1. CuFSrTe (space group P4/nmm): r²SCAN formation energy -2.1 eV/atom
2. Ag<sub>7</sub>Cu (space group P4/mmm): r²SCAN formation energy 0.0 eV/atom
3. Nb4W5Ta (space group P4/mmm): LDA density of states within about 0.2 eV of the Fermi level 0.660 states/eV per atom
4. CdPb<sub>4</sub>Se<sub>5</sub> (space group I4/mmm): HSEsol theoretical smallest direct gap 1.004 eV, hole mass (harmonic mean over directions) 0.220 m_e
5. Ag<sub>2</sub>Br<sub>6</sub>Mo (space group R-3): LDA net magnetic moment 0.2 μB/atom
6. KLiCrO4 (space group I-4), +1% biaxial strain in the (001) plane: HSE03 mean electron effective mass 3.87 m_e
7. CdPb4SeTe4 (space group Imm2): r²SCAN mean electron effective mass 0.24 m_e
8. C<sub>8</sub>H<sub>9</sub>FN<sub>2</sub>O<sub>3</sub> (space group P-1): SCAN+rVV10 (remark: doubtful: it includes the strain energy of another functional's geometry) formation energy -0.5 eV/atom
9. Ir<sub>2</sub>NiSiTi<sub>3</sub>Zn<sub>2</sub> (space group Amm2): SevenNet-l3i5 (machine-learned potential) formation energy -0.7 eV/atom
10. S<sub>5</sub>SeZn<sub>6</sub> (space group R3m): PBEsol formation energy -0.8 eV/atom
11. eta-AuSn4 (space group Ccce), +4.5% shear strain between [010] and [001]: PBEsol (remark: doubtful) energy relative to the unstrained cell 0.901 meV/atom
12. Ag<sub>2</sub>Co<sub>2</sub>Ru<sub>3</sub> (space group Cm): HSEsol (remark: doubtful: it relaxed to a cell whose proportions differ from the given one's by over 8%) net magnetic moment 1.2 μB/atom
13. In<sub>2</sub>Pu (space group Cmmm): TASK (remark: not the ground state) net magnetic moment 0.0 μB/atom
14. BaFeCoP2 (space group I-4m2): PBEsol volume 17 Å³/atom
15. GeO<sub>6</sub>TaY (space group P312): r²SCAN median energy of the optical transitions 9.461 eV
16. GaNTi<sub>6</sub> (space group R-3): HSE06 density of states within about 0.2 eV of the Fermi level 0.471 states/eV per atom
17. Cu<sub>4</sub>IrW (space group F-43m): AM05 volume 12 Å³/atom
18. CuNiPdSn (space group Pmmm), +1.2% shear strain between [001] and [010]: r²SCAN density of states within about 0.2 eV of the Fermi level 0.411 states/eV per atom, mean Fermi velocity 6.238 10⁵ m/s, energy relative to the unstrained cell 0.345 meV/atom, shear stress 0.682 GPa
19. Cl<sub>6</sub>CrRbV (space group P-31c): PET-OMat-S (machine-learned potential) shear modulus (Hill average) 8.97 GPa, Young's modulus (Hill average) 23.31 GPa, highest zone-centre vibration of the computed cell 315.6 cm⁻¹, energy relative to the P312 order -0.086 meV/atom, Poisson's ratio (Hill average) 0.300, longitudinal speed of sound in a polycrystal 3.490 km/s
20. rutile NbO2 (space group P42/mnm): WC density of states within about 0.2 eV of the Fermi level 0.510 states/eV per atom
21. NiRh<sub>2</sub>Ru<sub>7</sub> (space group P3m1), -4.5% biaxial strain in the (0001) plane, other dimensions held: HISS theoretical band gap 0.0 eV
22. CaYPt2Ga (space group Imm2): PBEsol density of states within about 0.2 eV of the Fermi level 0.646 states/eV per atom, shear modulus (Hill average) 39.18 GPa, Young's modulus (Hill average) 104.7 GPa, Poisson's ratio (Hill average) 0.336, longitudinal speed of sound in a polycrystal 4.061 km/s, transverse speed of sound in a polycrystal 2.018 km/s
23. HfMn<sub>2</sub>Ni<sub>9</sub> (space group I4/mmm), I4/mmm order with 67% unlike pairs: r²SCAN theoretical band gap 0.0 eV
24. Ca<sub>2</sub>O<sub>6</sub>ScTa (space group Fm-3m), on the lattice of Ca2ScBiO6: GW (G₀W₀@r2SCAN) theoretical smallest direct gap 5.111 eV